Q: What does r²SCAN+SOC give for ScTaIr2 (Cmmm)?
A: The electronic density of states near the Fermi level (within about 0.2 eV) is 0.678 states/eV per atom and the average electron speed at the Fermi level is 4.389 10⁵ m/s.

Task: estimate the vdW-DF2 result for LuMnNO (P4/mmm) (remark: not the ground state).
Answer: electronic density of states near the Fermi level (within about 0.2 eV) 0.221 states/eV per atom, average electron speed at the Fermi level 4.480 10⁵ m/s, spin polarization near EF -0.03 % and maximum local spin moment 4.276 Bohr magnetons

Q: What does r²SCAN give for TaNb2Ge6 (C222)?
A: The electronic density of states near the Fermi level (within about 0.2 eV) is 0.366 states/eV per atom.

Task: estimate the r²SCAN result for Rb2MoH4Br2 (I4/mmm).
Answer: electronic density of states near the Fermi level (within about 0.2 eV) 0.607 states/eV per atom and spin polarization near EF 99.78 %

Task: estimate the GGA-PBEsol result for Y2PdNiAl4 (Amm2) (lattice fixed to that of Y2PdAuAl4).
Answer: electronic density of states near the Fermi level (within about 0.2 eV) 0.538 states/eV per atom

Task: estimate the LAK result for B2 NiMn (Pm-3m).
Answer: electronic density of states near the Fermi level (within about 0.2 eV) 0.417 states/eV per atom, average electron speed at the Fermi level 4.689 10⁵ m/s, spin polarization near EF -25.44 % and maximum local spin moment 3.929 Bohr magnetons

Q: What does GGA-PBEsol give for TiSe (P63/mmc) (+1% uniaxial strain along [0001])?
A: The electronic density of states near the Fermi level (within about 0.2 eV) is 0.531 states/eV per atom, the average electron speed at the Fermi level is 2.494 10⁵ m/s, the E(ε) − E(0) is 0.865 meV per atom and the σ_uniaxial (tensile > 0) is 2.028 GPa.

Task: estimate the r²SCAN result for BaMg2Au (R3m).
Answer: electronic density of states near the Fermi level (within about 0.2 eV) 0.605 states/eV per atom, average electron speed at the Fermi level 5.133 10⁵ m/s, orientationally averaged unscreened plasma frequency 4.307 eV, ħω_p,ab 4.793 eV, Drude plasma energy ħω_p along the c axis 3.116 eV and directionally averaged resistivity–mean free path product 16.80 10⁻¹⁶ Ω m²